Compound & Symmetry & Case & Functional & Result \\
\hline
Li₆CoCl₈ Suzuki phase & - & - & r2SCAN+U & E_f -1.86 eV atom⁻¹ \\
monoclinic zirconyl fluoride & C2/m, No. 12 & - & DFT (PBE) & V/N 13.3 A^3/atom \\
cubic CsTlPdF₆ & F4̄3m, No. 216 & gap: HSE06 & the Bethe-Salpeter equation (on r2SCAN's bands) & BSE binding energy of the lowest singlet exciton 3.432 eV; E(S_1) − E(T_1) 493.9 meV \\
hexagonal LuAlCO & P6₃mc, No. 186 & - & DFT (r2SCAN) & magnetization M 0.00 μ_B/atom \\